ScCu7O12 [Im-3], +3% biaxial strain in the (110) plane, other dimensions held by SevenNet-l3i5 (machine-learned potential) → strain energy 19.61 meV per atom, avg. in-plane stress (+ = tension) 10.06 GPa
ordered SnSe₀.₇₅Te₀.₂₅, 2D slab, under an in-plane biaxial strain of +0.75% by DFT (PBEsol) → strain energy 1.029 meV per atom, average in-plane stress (tensile positive) 0.468 N/m
LiAgCrO₄ [No. 82], +2.4% uniaxial strain parallel to [001] by WC → strain energy 0.596 meV per atom, uniaxial tensile stress (negative in compression) 0.573 GPa
Ba2Ge2AsP3 [C2], +1.6% uniaxial strain along [001], other dimensions held by DFT (PBEsol) → strain energy 2.031 meV per atom, uniaxial tensile stress (negative in compression) 1.593 GPa
Sn₄Si₃ [No. 160], -1% equibiaxial strain in (0001) by PET-OMat-S (machine-learned potential) → strain energy 1.869 meV per atom, avg. in-plane stress (+ = tension) -1.019 GPa
CaAg₆Ge₂ [No. 123], -2% equibiaxial strain in (001) by DFT (PBEsol) (remark: doubtful) → strain energy 4.169 meV per atom
NaSrHfNbO6 [F-43m], +3% biaxial strain in the (001) plane by LAK → strain energy 28.33 meV per atom, avg. in-plane stress (+ = tension) 10.74 GPa
SbS [P-3m1], -1% biaxial strain in the (0001) plane by r2SCAN+D4 → strain energy 1.496 meV per atom, avg. in-plane stress (+ = tension) -0.931 GPa
Ti3Ni4Ge2Si2 [Immm], +2% biaxial strain in the (001) plane by SevenNet-0 (machine-learned potential) → strain energy 8.764 meV per atom, avg. in-plane stress (+ = tension) 5.245 GPa
Li₁₄P₂N₆O₃ [No. 147], +2.4% equibiaxial strain in (0001) by PET-OMat-S (machine-learned potential) → strain energy 5.758 meV per atom, avg. in-plane stress (+ = tension) 4.049 GPa
HfNbCGe [No. 164], +2.4% equibiaxial strain in (112̄0) by PET-OMat-S (machine-learned potential) → strain energy 17.96 meV per atom, avg. in-plane stress (+ = tension) 7.380 GPa
ordered SnS₁.₂Te₀.₈ [No. 156], -1.6% equibiaxial strain in (0001) by rev-vdW-DF2 (remark: doubtful) → strain energy 4.292 meV per atom